First-principles data

formula, symmetry, case, theory, remark, E_surf [J m-2]
Ca3ZnAl3Ge2, P-62m, "(10-10) surface, 12.1 Å film", r²SCAN+SOC, doubtful: it includes the strain energy of another functional's geometry, 0.93
Zr3FeCu(100) surface, C2/m, film 7.8 angstroms in thickness, HSE03, doubtful: it includes the strain energy of another functional's geometry, 1.76
Cd5STe4(010) surface, Cm, film 6.8 angstroms in thickness, LDA, doubtful: it includes the strain energy of another functional's geometry, 0.45
MnPdS2(11-20) surface, R-3m, film 7.8 angstroms in thickness, PBEsol, -, 0.65
CeBr3(10-10) surface, P63/m, film 13.8 angstroms in thickness, r2SCAN, doubtful: it includes the strain energy of another functional's geometry, 0.07
Mn2Fe(001) surface, C2/c, film 7.8 angstroms in thickness, MEAM (force field), -, 1.55
GdCuO2(11-20) surface, R-3m, film 7.2 angstroms in thickness, PBEsol, -, 0.91
TaNbN2(11-20) surface, P-6m2, film 8.8 angstroms in thickness, vdW-DF-cx, doubtful: it includes the strain energy of another functional's geometry, 3.63
In2AlP3(010) surface, Cm, film 18.3 angstroms in thickness, PBEsol, -, 0.82
HfPdZn2(110) surface, F-43m, film 6.7 angstroms in thickness, PBEsol, -, 1.66
CaCl2-type PtO2(001) surface, -, film 4.7 angstroms in thickness, r2SCAN, -, 2.68
ScMo2Al4(101) surface, I4/mmm, film 4.1 angstroms in thickness, PET-OMAD-S (machine-learned potential), -, 1.79
Lu2Ni2In(100) surface, P4/mbm, film 7.2 angstroms in thickness, SevenNet-0 (machine-learned potential), -, 1.19
PtNi2Cu3(010) surface, Cm, film 3.9 angstroms in thickness, HSE06, doubtful: it includes the strain energy of another functional's geometry, 1.31
RbWCl6(11-20) surface, R-3m, film 9.5 angstroms in thickness, r2SCAN, -, 0.06
LiTlZnSe2(010) surface, C2/m, film 6.2 angstroms in thickness, LDA, doubtful: it includes the strain energy of another functional's geometry, 0.50
Ta4W3Mo4(110) surface, C2/m, film 8.9 angstroms in thickness, LDA, doubtful: it includes the strain energy of another functional's geometry, 3.57
CrAs2(010) surface, Cmc21, film 5.7 angstroms in thickness, r²SCAN+SOC, "doubtful: the cells may be in different spin or electronic states, so their differences needn't come from the stated change", 0.18
Fe5Pd7(100) surface, C2/m, film 13.2 angstroms in thickness, r²SCAN+rVV10, doubtful: it includes the strain energy of another functional's geometry, 2.50
NbCoAl(100) surface, Pnma, film 12.1 angstroms in thickness, PET-OMat-S (machine-learned potential), doubtful: the cell's symmetry or starting geometry may have kept it from a lower structure, 2.15
TlO4Br(001) surface, Pnma, film 11.4 angstroms in thickness, LDA, doubtful: it includes the strain energy of another functional's geometry, 0.17
BaRh2Zn(11-20) surface, R3m, film 10.9 angstroms in thickness, r²SCAN+SOC, -, 1.19
Ti2Si(100) surface, I4/mcm, film 6.1 angstroms in thickness, HSE06, doubtful: it includes the strain energy of another functional's geometry, 2.93
YSeF(10-10) surface, P63/mmc, film 10.5 angstroms in thickness, vdW-DF-cx, doubtful: it includes the strain energy of another functional's geometry, 1.09